{"compound": "gaseous NiCp⁻", "system": "anion of: (cyclopentadienyl)nickel", "method": "ωB97M-V//ωB97X-D3(BJ)", "remark": "a ground state's spin is unsure", "spin multiplicity of the ground state": 3}
{"compound": "gaseous NCl2", "method": "ωB97M-V//PBE0-D3(BJ)", "ground-state spin multiplicity": 2}
{"compound": "gaseous Mo(O2CH)⁺", "system": "cation of: (formato)molybdenum", "method": "ωB97M-V//ωB97X-D3(BJ)", "spin multiplicity of the ground state": 5}
{"compound": "gaseous TeF⁺", "system": "cation of: tellurium monofluoride", "method": "ωB97M-V//ωB97X-D3(BJ)", "spin multiplicity of the ground state": 3}
{"compound": "gaseous ReBr4", "method": "ωB97M-V//PBE0-D3(BJ)", "remark": "a ground state's spin is unsure", "ground-state spin multiplicity": 4}
{"compound": "gaseous GaF", "method": "ωB97M-V//PBE0-D3(BJ)", "ground-state spin multiplicity": 1}
{"compound": "gaseous RuI(CO)3⁺", "system": "cation of: tricarbonyliodoruthenium", "method": "ωB97M-V//ωB97X-D3(BJ)", "spin multiplicity of the ground state": 1}
{"compound": "gaseous RuOCl3⁺", "system": "cation of: trichlorooxoruthenium", "method": "ωB97M-V//ωB97X-D3(BJ)", "spin multiplicity of the ground state": 3}
{"compound": "gaseous V(NH2)2⁺", "system": "cation of: diamidovanadium", "method": "ωB97M-V//ωB97X-D3(BJ)", "spin multiplicity of the ground state": 3}
{"compound": "gaseous MoCl4(NCMe)2⁻", "system": "anion of: bis(acetonitrile)tetrachloromolybdenum", "method": "ωB97M-V//ωB97X-D3(BJ)", "spin multiplicity of the ground state": 4}
{"compound": "gaseous GeCl2(OEt)⁺", "system": "cation of: dichloro(ethoxo)germanium", "method": "ωB97M-V//ωB97X-D3(BJ)", "spin multiplicity of the ground state": 1}
{"compound": "gaseous W(CO)4⁺", "system": "cation of: tetracarbonyltungsten", "method": "ωB97M-V//ωB97X-D3(BJ)", "spin multiplicity of the ground state": 2}